rev-vdW-DF2 run on surface-bound Mo(CO)2 on (001)-oriented, Mo/N-terminated beta-phase Mo2N (remark: the surface itself rearranges) finished: shortest Mo–N bond length between adsorbate and surface = 1.91 Å, shortest bond between an Mo atom of the adsorbate and an Mo atom of the surface = 2.49 Å, shortest C–Mo bond length between adsorbate and surface = 2.15 Å, shortest O–Mo bond length between adsorbate and surface = 2.19 Å, longest intra-adsorbate Mo-C bond length = 2.55 Å, r(Mo–O) within the adsorbate = 2.02 Å